Calculated properties

formula  symmetry  case  method  remark  a_iso(¹¹⁹Sn) [MHz]  anisotropic part (A∥ − a)/2 of the ¹¹⁹Sn hyperfine interaction [MHz]
rutile tin dioxide  P4₂/mnm  complex of substitutional N on the O site and substitutional Zn on the Sn site, charge 0, spin 1/2, about C1 symmetry, nucleus: Sn with 6 O at 2.02 to 2.27 Å, 3.12 Å from the atom with the most spin  DD-PBE0 on HSE06 geometries  the isotropic part lacks core polarization  -198  -16.3